Calculated properties

methylated a-SiO₂ (SiOCH model) with 2.8 Si-CH₃ and 1.4 OH per nm², reaction OH* + Si(OH)(OtBu)3 → C12H27O4Si* + H2O (Si(OH)(OtBu)3 = tris(tert-butoxy)(hydroxy)silane), lateral cell area 1.45 nm², under 10 Pa of gas by transition-state theory on r²SCAN+rVV10 (remark: this method missed its lab check on sticking probabilities; one patch of a glass that a learned potential made; the slab may have a lower form; with estimated vibrations) => log10 of the site-normalised net rate (s⁻¹) at 150 °C, parallel reactions not considered -8.7, log10 of the site-normalised net rate (s⁻¹) at 250 °C, parallel reactions not considered -7.9, log10 of the site-normalised net rate (s⁻¹) at 350 °C, parallel reactions not considered -7.3, log10 of the site-normalised net rate (s⁻¹) at 450 °C, parallel reactions not considered -6.8
monoclinic InGaZnO₄ (P2/m, no. 10), vacant In site (VIn), ordered cations, ground-state configuration in each charge state by hybrid DFT (HSE06) (remark: not checked against measurements) => ΔE_form at ε_vol = -1.5% (hydrostatic), q = -3, EF at VBM 23 meV, ΔE_form at ε_vol = +1.5% (hydrostatic), q = -3, EF at VBM -35 meV, change in defect formation energy at -2% biaxial strain in the (001) plane for charge state -3, with the Fermi level at the VBM 26 meV, change in defect formation energy at +2% biaxial strain in the (001) plane for charge state -3, with the Fermi level at the VBM -198 meV, strain-induced shift in formation energy for charge state q = -3 with EF at the valence band maximum, uniaxial stress along [100], ε = -1% -2 meV, strain-induced shift in formation energy for charge state q = -3 with EF at the valence band maximum, uniaxial stress along [100], ε = +1% -12 meV